Computed values

According to GGA-PBE, a sheet of W4Te3S5 has an E_form of -0.47 eV per atom. At the PET-OMat-S (machine-learned potential) level, rhombohedral CoPtSi4 (space group R-3m) shows an E_form of -0.46 eV per atom. According to GGA-PBEsol, orthorhombic Li2CaNb2O7 (space group Cmcm) has an E_form of -2.79 eV per atom. According to r²SCAN, hexagonal TaW2N3 (space group P-6m2) has an E_form of -0.54 eV per atom. According to MACE-MPA-0 (machine-learned potential), monoclinic Lu2TaNbO8 (space group P2) has an E_form of -3.38 eV per atom. At the MACE-MPA-0 (machine-learned potential) level, monoclinic In4Ga6ScAlN12 (space group Cm) shows an E_form of -0.44 eV per atom. According to GGA-PBE, NiSi2 (space group Fm-3m) (remark: doubtful: it includes the strain energy of another functional's geometry) has an E_form of -0.31 eV per atom. In experiments on NiSi2 (Fm-3m), the formation enthalpy is -85.8 kJ/mol. According to PET-OMat-S (machine-learned potential), tetragonal Sn2Si5C (space group P-42m) has an E_form of 0.35 eV per atom. According to LDA, cubic ordered InSb0.75P0.25 (space group P-43m) has an E_form of -0.09 eV per atom. According to optB86b-vdW, minium (red lead) (remark: doubtful: it includes the strain energy of another functional's geometry) has an E_form of -1.23 eV per atom. Experimentally, it has a formation enthalpy of -172.4 kcal/mol (291 K). At the r2SCAN+D3(BJ)-ATM level, monoclinic NbW2S3Se3 (space group Cm) (remark: doubtful: it includes the strain energy of another functional's geometry) shows an E_form of -0.91 eV per atom. At the PET-OMat-S (machine-learned potential) level, Ta2TeSe2S (space group P3m1) (remark: doubtful: it includes the strain energy of another functional's geometry) shows an E_form of -0.70 eV per atom. At the GGA-PBE level, trigonal SrCd2Sb2 (space group P-3m1) shows an E_form of -0.51 eV per atom. At the GGA-PBE level, monoclinic Sn3Ge6Se2S4Te3 (space group Cm) shows an E_form of -0.21 eV per atom. According to PBE+D3(BJ), a sheet of GaS (space group R-3m) (1 layer) has an E_form of -0.67 eV per atom. According to PET-MAD-S 1.6 (machine-learned potential), orthorhombic TiPdAlAs (space group Pmn2_1) has an E_form of -0.51 eV per atom. According to MACE-MPA-0+D3(BJ) (machine-learned potential), cuprite-type silver oxide has an E_form of -0.10 eV per atom. Measurements on Ag2O (Pn-3m) find a formation enthalpy of -31.1 kJ/mol (298.15 K). According to GGA-PBE, orthorhombic ordered Ta0.25Nb0.75O2 (space group Cmmm) has an E_form of -2.55 eV per atom. According to GGA-PBE, cubic Sc4Al3Cu (space group Im-3m) has an E_form of -0.40 eV per atom. According to PET-OMat-S (machine-learned potential), monoclinic GaAl5PSb4As (space group Pm) has an E_form of -0.24 eV per atom. According to r²SCAN, B1 magnesium oxide (remark: doubtful: it includes the strain energy of another functional's geometry) has an E_form of -3.04 eV per atom. In the lab, it shows a formation enthalpy of -601.7 kJ/mol, or -3.118 eV/atom (NaCl type, 298 K). At the PET-MAD-S 1.6 (machine-learned potential) level, SnGe (space group Pmna) shows an E_form of 0.07 eV per atom. According to BLYP, orthorhombic W2MoSi6 (space group Fmmm) (remark: doubtful: it includes the strain energy of another functional's geometry) has an E_form of 0.01 eV per atom. According to PET-OMat-S (machine-learned potential), orthorhombic ordered Ga0.6Al0.4Sb (space group Imm2) has an E_form of -0.14 eV per atom.